DFT results

compound & symmetry & case & functional & distance from the La atom to its nearest neighbour, S (charge -3) [Å] & displacement of the La atom from the lattice site (charge -3) [Å] \\
\hline
2H-MoS2 & No. 194 & lanthanum substituting for molybdenum (La_Mo) & DD-RSH-CAM & 2.68 & 0.03 \\